First-principles data

1. tetragonal HfZr₂TiN₄ [P4mm], (110) surface plane, film thickness 9.0 Å: optB88-vdW work function Φ 2.53 eV
2. ZrTa5Nb4 [P4/mmm], (110) surface, 9.3 Å film: DFT (LDA) work function Φ 4.25 eV
3. AuAgIn4 [P4/mmm], (101) surface, 11.3 Å film: r2SCAN+SOC work function Φ 4.14 eV
4. TiNiSi₂, film, in (100) orientation,, with a thickness of about 11 Å, orientation given in the ordered crystal's own axes: rev-vdW-DF2 work function Φ 4.65 eV
5. cubic Cr₄SnS₈ [F-43m], (001) surface plane, film thickness 15.0 Å: DFT (LDA) work function Φ 5.22 eV
6. rhombohedral Mg₅In [R32], (10-10) surface plane, film thickness 6.3 Å: WC work function Φ 3.04 eV
7. rhombohedral Pd₂NiAu [R-3m], (11-20) surface plane, film thickness 4.1 Å: DFT-HSE06 (remark: doubtful: the cells may be in different spin or electronic states, so their differences needn't come from the stated change) work function Φ 4.69 eV
8. orthorhombic Ta₂NbAsP₂ [Amm2], (010) surface plane, film thickness 19.9 Å: DFT-r2SCAN work function Φ 4.29 eV
9. tetragonal TiCuGeSi [P4/nmm], (100) surface plane, film thickness 7.2 Å: DFT-PBEsol work function Φ 4.57 eV
10. NiAuSn4 [P4/mmm], (101) surface, 7.4 Å film: DFT-PBEsol work function Φ 4.20 eV
11. RuB [Immm], (100) surface, 8.7 Å film: DFT-HSE06 work function Φ 4.79 eV
12. Ta2Co2AlSb [I-42d], (110) surface, 6.1 Å film: DFT-r2SCAN work function Φ 4.30 eV
13. orthorhombic HfTi₃Ga₂ [Pmc2₁], (110) surface plane, film thickness 9.5 Å: HSE03 work function Φ 3.34 eV
14. tetragonal Hf₃Ru₂Ni [P4/mmm], (110) surface plane, film thickness 9.0 Å: optPBE-vdW work function Φ 4.39 eV
15. trigonal MgZrSb₂ [P-3m1], (10-10) surface plane, film thickness 3.5 Å: DFT-r2SCAN work function Φ 4.42 eV
16. La₂Zr₃Zn₂, film, in (11-20) orientation,, approximately 8 Å thick, indexed in the ordered unit cell, with Y on the outermost La sites: DFT-HSE06 work function Φ 3.59 eV
17. Sc5Ru4Rh [P4/mmm], (110) surface, 9.0 Å film: DFT-HSE06 work function Φ 3.92 eV
18. rhombohedral SrMgPd₄Sn₂ [R-3m], (11-20) surface plane, film thickness 4.5 Å: DFT-r2SCAN work function Φ 3.76 eV
19. orthorhombic BaPtNiAl₅ [Imm2], (100) surface plane, film thickness 10.3 Å: DFT-HSE06 work function Φ 3.73 eV
20. orthorhombic Hf₃NbCN₂ [Imm2], (010) surface plane, film thickness 4.5 Å: DFT-HSE06 work function Φ 2.87 eV
21. orthorhombic HfAu₅ [Cmmm], (010) surface plane, film thickness 12.0 Å: vdW-DF-C09 work function Φ 4.66 eV
22. rhombohedral LuHCl [R-3m], two-dimensional (2D) nanosheet, layer count 1: r2SCAN+rVV10+SOC (remark: doubtful) work function Φ 3.06 eV
23. CaY2Ru [P4/mmm], (110) surface, 9.6 Å film: DFT-PBEsol work function Φ 3.15 eV
24. cubic HfPdAgAl [F-43m], (110) surface plane, film thickness 6.8 Å: optB86b-vdW work function Φ 4.39 eV
25. NiBiSe, film, in (001) orientation,, approx. thickness 9 Å, Sb instead of the outermost Bi: BEEF-vdW work function Φ 4.74 eV
26. tetragonal NiCu₄Al₅ [P4/mmm], (101) surface plane, film thickness 11.6 Å: r2SCAN+rVV10 work function Φ 4.55 eV
27. orthorhombic ZrCoSi₃ [Cmmm], (100) surface plane, film thickness 5.7 Å: DFT-HSE06 work function Φ 4.70 eV
28. tetragonal ZrWCoSi₂ [I-4m2], (100) surface plane, film thickness 5.6 Å: DFT-PBEsol work function Φ 4.55 eV
29. tetragonal CuIn₄ [P4/nbm], (001) surface plane, film thickness 11.5 Å: HSEsol work function Φ 3.93 eV
30. tetragonal MgZr₂Ti [P4/mmm], (110) surface plane, film thickness 8.5 Å: HISS work function Φ 3.76 eV
31. NbMo2 [I4/mmm], (001) surface, 14.3 Å film: r2SCAN+SOC work function Φ 3.80 eV
32. Hf2Ni4ZnGa, (10-10) film, about 10 Å thick: DFT (LDA) work function Φ 3.73 eV